[DFT-HSE06] an O vacancy with 2 N in place of 2 O beside it near the interface of amorphous Al2O3 on β-Ga2O3(-201), 1.1 Å into the amorphous Al2O3 from interface 1 (remark: one site in one model; one charge is only metastable; this method missed its lab check): (-1/-2) charge transition level above the VBM of β-Ga₂O₃ = 4.65 eV
[TASK] W on Ga's site with added H near the interface of amorphous SiO2 on β-Ga2O3(-201), β-Ga₂O₃, 2.6 Å from interface 1 (remark: one site in one model; not checked against measurements): (+4/+3) charge transition level above the VBM of β-Ga₂O₃ = 0.91 eV, (+3/+2) charge transition level above the VBM of β-Ga₂O₃ = 1.99 eV